Computed values

According to DFT (PBEsol), P21/c-phase Hf0.5Zr0.5O2 with 6.25% of the cation sites taken by V and 3.12% of the anion sites taken by N (zero external stress, random alloy modelled by one Hf15Zr15V2O62N2 SQS) has a mean static k value at fixed strain of 20.4, a smallest principal value of εr^S (static) of 17.4, a middle principal static relative permittivity at fixed strain of 21.7 and a highest principal component of the static clamped-strain permittivity of 22.0.

According to DFT (r2SCAN), monoclinic (P21/c) HfO2 with Mn on 3.12% of the cation sites and compensating vacancies on 1.56% of the O sites (stress-free, one quasi-random Hf31MnO63 cell) (remark: not checked against measurements) has an energy relative to the polar o-phase (Pca2_1) of -61.1 meV per formula unit.

At the a collision-limit estimate on PBE0-D3(BJ) level, the gas-phase reaction MoCl2(OiPr)3 → MoCl(OiPr)3 + Cl (remark: not checked against measurements) shows a log10(k∞,max/s⁻¹) at 200 °C of -15.2, a log10(k∞,max/s⁻¹) at 300 °C of -9.6 and a log10(k∞,max/s⁻¹) at 400 °C of -5.7.

According to hybrid DFT (HSE06), interstitial hydrogen near the interface between amorphous Al2O3 and the underlying amorphous InGaZnO4 (depth of 0.4 Å in amorphous InGaZnO4 from interface 2, 1 O neighbor(s) in charge state +1, 1 In neighbor(s) in charge state -1) (remark: one site in one model) has a total spin moment in charge state +1 of 0.00 Bohr magnetons, a nearest-neighbour distance of the H atom (H–O), q = +1 of 0.967 Å and an IAO atomic charge of H for the defect in charge state +1 of 0.38 e.

At the B3LYP-D4/C-PCM level, the second transition state in the aqueous cleavage of the Ge-Sn bond of Ge(OH)3-SnH3 (a cluster model of GeSn) by HF2⁻ (3 further explicit waters, etchant at 1 mol/L, associative path; at this point: Ge-Sn breaks) shows a Ge–Sn distance to the leaving group of 3.781 Å and an imaginary frequency magnitude of 42 cm⁻¹.

According to r2SCAN-D4//ωB97X-D3(BJ), gaseous ZnMe(NMe2) (name: (dimethylamido)(methyl)zinc) (remark: not checked against measurements; the ion is at best metastable) has an adiabatic EA of -0.18 eV and a vertical detachment energy of the anion of 0.73 eV.

According to rev-vdW-DF2, the reaction CH3CH2C* → CH3CHC* + H* on Ru(0001) (remark: this method missed its lab check) has a barrier height from the adsorbed reactant to the transition state of 0.36 eV.

According to r2SCAN+rVV10, polar orthorhombic (Pca21) HfO2 with Sc on 6.25% of the cation sites and Ta on 6.25% of the cation sites (stress-free, one quasi-random Hf28Sc2Ta2O64 cell) has an ECN of Sc of 6.6, an average bond length of Sc of 2.153 Å, an ECN of Hf of 6.8, an average bond length of Hf of 2.129 Å, an ECN of Ta of 6.7 and an average bond length of Ta of 2.045 Å.

According to RPA+rSE@PBEsol//r2SCAN+rVV10, Hf(NMe2)4 adsorbed on hydroxylated anatase TiO2(001), with 4.7 terminal OH per nm² (undissociated, 0.78 molecules/nm²) (remark: not checked against measurements; the real surface's reconstruction is left out; at best metastable, as a reacted form is lower in r2SCAN+rVV10) has an adsorption energy, defined as E(adsorbate/surface) − E(surface) − E(free adsorbate) of -3.22 eV.

At the HSE06 on r2SCAN geometries level, a Zn atom (with a share of the trapped electrons; neighbours O at 1.95, 1.98 and 1.98 Å; nearest metal Zn at 2.59 Å; 2.32 Å from the defect) at interstitial H (charge -1; as a hydroxyl; nearest metals Zn at 2.3 Å, Zn at 2.4 Å, Ga at 2.6 Å, Ga at 2.6 Å and Ga at 2.9 Å) in amorphous ternary oxide containing gallium and zinc in a mole ratio of 1 to 2 (remark: such values missed their lab check; a learned potential made the glass; metals trap two of the electrons, and in HSE06 such forms are almost never as stable as charge +1) shows a nuclear quadrupole coupling constant C_Q of ⁶⁷Zn of 18.1 MHz and a quadrupole asymmetry parameter η of 0.60.

At the PBEsol ΔSCF on r2SCAN+rVV10 geometries level, a Si atom (bonded to 3 Cl and Si, and to 2 O of the surface) of intact adsorbed Si2Cl6 on monoclinic HfO2(-111) hydroxylated to 2.3 bridged and 2.3 terminal OH groups/nm² (adsorbate coverage of 0.76 per nm²) (remark: not checked against measurements; partly dissociated, with a bond stretched by over 18%; at best metastable, as a reacted form is lower) shows a Si 2p3/2 core-electron binding energy shift (ΔCEBE) relative to Si bound to 3 Cl and Si in an isolated Si2Cl6 molecule of -1.97 eV.

At the HSE06 on r2SCAN geometries level, an O atom (bonded to 2 In and 1 Ga; to 3 In and 1 Ga without the defect; 2.81 Å from the defect) at interstitial H (charge -1; as a hydroxyl; nearest metals In at 2.6 Å, In at 2.6 Å, Ga at 2.6 Å, In at 3.0 Å and In at 3.1 Å) in amorphous In-Ga-Zn-O (In:Ga:Zn = 2:1:1) (remark: such values missed their lab check; a learned potential made the glass; it may ionize in a larger cell; metals trap two of the electrons, and in HSE06 such forms are almost never as stable as charge +1; includes a lasting rearrangement of the glass) shows a nuclear quadrupole coupling constant C_Q of ¹⁷O of -3.86 MHz.